Calculated properties

With LDA, we obtain for Zn3BeSe4 in P-43m, #215 a ΔEf of -0.69 eV/atom. Calculations on ThB2C in R-3m with GGA-PBEsol yield a net magnetization of 0.00 μB/atom.